Calculated properties

| Compound | Case | Method | Remark | F 1s core-level binding energy (CLBE, from the surface's pre-adsorption vacuum level, aligned to one measured peak) [eV] |
|---|---|---|---|---|
| CH₃–Si(111) with 100% coverage of the atop sites | F atom (bonded to Si of the surface) of reacted ClF3 (split into ClF (with no bond to the surface), CH3F (with CH3 from the slab, with no bond to the surface) and F (on Si)), adsorbed at a surface density of 0.87 × 10¹⁴ per cm² | PBEsol ΔSCF on r²SCAN+rVV10 geometries | other products may be lower | 689.49 |